{"formula": "Al2InSb3", "sg": "P3m1", "xc": "PET-OMAD-S (machine-learned potential)", "lowest q = 0 optical phonon frequency ν_opt (minus sign if imaginary) [cm^-1]": 35.81}
{"formula": "palladium thiophosphate", "sg": "P-3m1", "xc": "PBE+D3(BJ)", "lowest q = 0 optical phonon frequency ν_opt (minus sign if imaginary) [cm^-1]": 79.17, "relative permittivity εr (electronic contribution, averaged over directions)": 7.240, "directionally averaged long-wavelength refractive index": 2.691}